Simulation summary

ZrO₂ (#29), interstitial silver / r²SCAN with HSE06 band edges (remark: a lower state may be missing; less sure for a partly filled d or f shell; the carriers may be the host's own; the host's gap may be too narrow) / trap level Et − Ev (+3/+2): 0.99 eV / trap depth Ec − Et (+3/+2): 4.51 eV / trap level Et − Ev (+2/+1): 1.44 eV / trap depth Ec − Et (+2/+1): 4.06 eV / trap level Et − Ev (+1/-1): 4.21 eV / trap depth Ec − Et (+1/-1): 1.29 eV
Ir(cyclo[CH2CHCHCHCHCH])(EtCp) adsorbed on Ir(111) / rev-vdW-DF2 / adsorbate net charge from Bader charge analysis: 0.12 e / ΔWF on adsorption, 1.61 nm² per adsorbate: -1.44 eV / highest harmonic vibrational frequency of the adsorbate: 3151 cm⁻¹
amorphous ZrSiO4, reaction Si-O + H2O → Si-OH + H-O of one molecule with one Si-O bond, at one 1.67 Å bond picked as typical, with the attacked Si bonded to 4 O, and the leaving O to 1 Si and 2 Zr at angles of 126° and 129° to the bond / transition-state theory on r²SCAN+rVV10 (remark: not checked against measurements; a learned potential made the glass; other bonds change too; may be several orders of magnitude too high; the search is unsure in glasses with a metal; the attacked bond doesn't fully break; no tunnelling or back reaction) / base-10 logarithm of the per-bond reaction rate in s⁻¹ under equilibrium with the gas phase (p = 1 bar, T = 25 °C): -23.5
nitrogen-on-oxygen substitutional defect in amorphous indium-gallium-zinc oxide (In:Ga:Zn molar ratio of 5:1:3), fourfold O site in the pristine host with Zn at 2.10 Å and In at 2.10, 2.12 and 2.33 Å, EF = EC, ½N₂ and ½O₂ as references / r²SCAN (remark: a learned potential made the glass; not checked against measurements, and a related check on crystals missed; one site in one model) / ΔEf (charge +1): 5.90 eV / ΔEf (charge -1): 4.33 eV
amorphous SiO2 with one OH group to six Si (modelled as Si36O75H6), one CO molecule, at one cell's bottleneck, in a ring of 7 Si and 7 O atoms, centred 2.08 Å from the nearest atom of the undisturbed glass, closest contact O to O 2.45 Å, at the transition state / r²SCAN+rVV10 (remark: the glass is a bond-switching model) / net molecular charge (Bader): -0.02 e / bond distance within the molecule: 1.134 Å / greatest distance moved by any atom of the glass: 1.35 Å / energy cost of deforming the glass: 0.49 eV / residual E_strain (gas removed): 0.03 eV
isolated slab with 6 metal-atom layers built from bulk ferroelectric Pca21 Hf₀.₅Zr₀.₅O₂ in the (001) orientation, [001] polar axis, Hf and Zr on alternating atomic planes, coverage per 26 Å² of 1 NH₂⁻ (positive face) and 1 H⁺ (negative face) / r²SCAN+rVV10 (remark: not checked against measurements) / cation layer 1–2 spacing change vs. bulk (layer 1 at the positive polar face): -4.4 % / cation layer 2–3 spacing change vs. bulk (layer 1 at the positive polar face): -0.8 % / cation layer 3–4 spacing change vs. bulk (layer 1 at the positive polar face): -0.7 % / cation layer 4–5 spacing change vs. bulk (layer 1 at the positive polar face): 0.4 % / cation layer 5–6 spacing change vs. bulk (layer 1 at the positive polar face): -1.3 %
the reaction W(Cp)* + O* → W* + cyclo[CH(O)CHCHCHCH]* on W(110) / r²SCAN+rVV10//rev-vdW-DF2 (remark: this method puts whole depositions too far uphill) / ΔE_rxn (species adsorbed separately): 1.55 eV
freestanding (01-12)-oriented α-Ga₂O₃ (corundum structure, R-3c) film 6 cation layers thick, pristine surface, indexed using lattice parameters 5.0, 5.0 and 13.4 Å / r²SCAN+rVV10 (remark: not checked against measurements) / surface energy γ (mean of both faces): 1.78 J/m² / energy relative to the bulk β (C2/m) phase: 492.2 meV per cation / energy of the crystal that it was cut from relative to the bulk β (C2/m) phase: -1.3 meV per cation / magnitude of the vacuum potential step across the slab: 0.00 eV
Al3Ta (I4/mmm), 0.2 at.% excess Ta, D022 structure / PBEsol + dilute-defect thermodynamics (remark: the same calculation in r2SCAN missed its lab check on diffusion in compounds; a lower path may exist) / Q_eff(V_Ta, ⟂ c, 300 °C) = E_f + Em: 6.43 eV / effective activation energy for divacancy-mediated diffusion in the basal plane at 300 °C (formation + migration): 5.80 eV
gaseous IrCp(NCMe), name: (acetonitrile)(cyclopentadienyl)iridium / r²SCAN-D4//ωB97X-D3(BJ) (remark: not checked against measurements) / first vertical ionization energy: 5.89 eV / adiabatic ionization potential: 5.78 eV / adiabatic electron affinity (EA_a): 1.10 eV / VDE of the anion: 1.45 eV
Cl at the Σ9 (114)[1-10] symmetric tilt grain boundary in fcc Cu, one solute atom per 1.08 nm² / r²SCAN (remark: only its sign was checked against measurements) / Rice-Wang strengthening energy per solute atom (positive = strengthening, negative = embrittling), solute in its most stable site on either fracture surface: -3.46 eV / segregation-induced change in ideal work of fracture per unit area, solute at its most stable site on either fracture surface: -0.51 J/m²
gas-phase reaction AlH2(vinyl) → AlH2 + vinyl / a collision-limit estimate on r²SCAN-D4//PBE0-D3(BJ) (remark: not checked against measurements) / log₁₀ of the upper-bound high-pressure-limit rate coefficient in s⁻¹ at 200 °C: -20.6 / log₁₀ of the upper-bound high-pressure-limit rate coefficient in s⁻¹ at 300 °C: -13.9 / log₁₀ of the upper-bound high-pressure-limit rate coefficient in s⁻¹ at 400 °C: -9.1
CH₃-Si(111) (every atop Si site bearing one CH₃), etch step (*Si)3Si(CH3) + HF(g) + H2O(g) → (*Si)2SiF(CH3) + *SiH + H2O(g) (HF breaking the Si-Si back bond, with H2O as the proton's relay), simulation cell of 1.15 nm² / RPBE//r²SCAN+rVV10 (remark: r2SCAN+rVV10 missed its lab check on barriers) / Ea (from the adsorbed state): 4.01 eV / transition-state energy relative to the separated reactants: 3.73 eV / backward activation energy Ea,b (adsorbed products as reference): 2.91 eV
gas-phase DEA reaction NbBr₂ + e⁻ → NbBr⁻ + Br / CCSD(T)//ωB97X-D3(BJ) (remark: not checked against measurements; a ground state's spin is unsure) / thermochemical threshold at 0 K: 3.26 eV
amidinate adlayer of MeC(NMe)2 on RhAl(110) terminated by both Al and Rh, 1.01 nm² cell, Me-amd: N,N'-dimethylacetamidinate / r²SCAN+rVV10//rev-vdW-DF2 (remark: not checked against measurements) / average formation energy ΔE_form per adsorbed species at 1.0 adsorbates/nm², with gaseous CH₄, NH₃ and H₂ as references: 3.62 eV / average formation energy ΔE_form per adsorbed species at 2.0 adsorbates/nm², with gaseous CH₄, NH₃ and H₂ as references: 3.64 eV / average formation energy ΔE_form per adsorbed species at 3.0 adsorbates/nm², with gaseous CH₄, NH₃ and H₂ as references: 3.76 eV / average formation energy ΔE_form per adsorbed species at 4.0 adsorbates/nm², with gaseous CH₄, NH₃ and H₂ as references: 3.92 eV
Al₂IrLi (#225), cell and coordinates from the r²SCAN meta-GGA / r²SCAN + SOC + Boltzmann transport with a constant mean free path (remark: the same calculation in r2SCAN missed its lab check) / effective carrier density derived from the magnitude of the averaged Hall coefficient at 295 K: 13.6 ×10²² cm⁻³ / ratio of Hall mobility to mean free path (in nm) at 295 K: 0.515 cm²/(V s)
gas-phase reaction BH2OH → BHOH + H / a collision-limit estimate on r²SCAN-D4//PBE0-D3(BJ) with Lindemann falloff (remark: not checked against measurements) / log10 of the upper limit to the rate constant in s⁻¹ at 300 °C in 100 Pa of N₂: -24.0
amorphous 2:1:3 indium-gallium-zinc oxide, In atom (neighbours O at 2.08, 2.15, 2.23 and 2.43 Å; H at 2.02 Å; nearest metal Zn at 3.04 Å; 2.02 Å from the defect) at an O vacancy holding one H (charge 0; as H on metal; the missing O was bonded to 2 In and 1 Zn; nearest metals Zn at 1.8 Å, In at 2.1 Å, In at 2.3 Å, In at 3.4 Å and Zn at 3.4 Å) / LAK on r²SCAN geometries (remark: not checked against measurements; a learned potential made the glass; it may ionize in a larger cell; the isotropic part lacks core polarization; this form is never the stable one in HSE06) / ¹¹⁵In Fermi contact hyperfine coupling: 1643 MHz / principal ¹¹⁵In hyperfine coupling constant of least magnitude: 1592 MHz / ¹¹⁵In A-tensor principal value (middle by absolute value): 1594 MHz / ¹¹⁵In HFCC (largest-magnitude principal component): 1744 MHz
dissociation of adsorbed CH₃C(CH₂)NCCH₃ into CH₃CNC(CH₂)CH₂* and H* on Al-terminated θ-CuAl₂(001) / optB88-vdW//rev-vdW-DF2 (remark: the same calculation in rev-vdW-DF2 missed its lab check) / activation barrier relative to the adsorbed reactant: 1.18 eV
PH₃ adsorbate on the Co/Si-terminated CoSi(100) facet / r²SCAN+rVV10//rev-vdW-DF2 (remark: the same calculation in rev-vdW-DF2 missed its lab check on binding energies; the slab's lower magnetic state isn't used) / ΔG_ads (harmonic approximation, 200 °C, 10 Pa): -0.64 eV / ΔG_ads (harmonic approximation, 300 °C, 10 Pa): -0.41 eV / ΔG_ads (harmonic approximation, 400 °C, 10 Pa): -0.18 eV
Al in place of one Ru atom 1.3 Å below the Al-terminated RuAl(100) surface / rev-vdW-DF2 / h_Al above the clean-surface top atomic plane: -1.53 Å / Al offset from the lattice site: 0.27 Å / nearest Al–Al distance for the Al atom: 2.63 Å / distance from the aluminum atom to its nearest ruthenium neighbor: 2.64 Å / AIM atomic charge q_Al: 1.03 e / largest shift in a host atom's position: 0.16 Å
gaseous CHF=CF, name: 1,2-difluorovinyl radical / ωB97M-V//ωB97X-D3(BJ) (remark: a ground state's spin is unsure) / energy of the relaxed cation relative to the cation at the neutral geometry: -0.79 eV
[Fe(NH₂OH)(H₂O)₅]²⁺(aq) + NH₂OH(aq) ⇌ [Fe(NH₂OH)₂(H₂O)₄]²⁺(aq) + H₂O, ligand, in any protonation state: hydroxylamine / ωB97M-V/SMD//B3LYP-D4 with 12 explicit outer waters (remark: this method missed its lab check; the method's mean absolute error on like measurements is 1.8 log units) / common logarithm of the equilibrium binding constant at 25 °C: -0.9 / standard Gibbs energy of reaction (ΔrG°) at 25 °C: 5.2 kJ/mol
amorphous In-Ga-Zn oxide (In:Ga:Zn = 10:1:1), In atom (bonded to 6 O; 3.24 Å from the defect) at interstitial H (charge -1; as H on metal; nearest metals In at 1.9 Å, In at 2.0 Å, Ga at 2.8 Å, Ga at 3.0 Å and In at 3.1 Å) / LAK on r²SCAN geometries (remark: such values missed their lab check, which had only other elements; a learned potential made the glass; usually not the lowest form at this charge; the sign means little, as η is near 1) / ¹¹⁵In nuclear quadrupole coupling constant (C_Q): 193 MHz